Simulation summary

Compound  System  Method  Remark  log10 of the forward rate constant in s⁻¹ at 200 °C, per site at unit coverages  log10 of the forward rate constant in s⁻¹ at 300 °C, per site at unit coverages  log10 of the forward rate constant in s⁻¹ at 400 °C, per site at unit coverages  log10 of the reverse rate coefficient in s⁻¹ per surface site at 300 °C, for unit coverages of the reacting species
the reaction Ru(dmpd)* + H* → Ru* + Hdmpd* on Ru(10-11)  Hdmpd: 2,4-dimethyl-1,3-pentadiene, dmpd: 2,4-dimethylpentadienyl  harmonic transition-state theory on optB88-vdW//rev-vdW-DF2  the same calculation in rev-vdW-DF2 missed its lab check on barriers; close to its periodic image, so may depend on the cell's size; the saddle is only one stage's, and another may be higher; DFT didn't follow the whole path; an earlier saddle may be higher  -2.4  0.3  2.3  4.5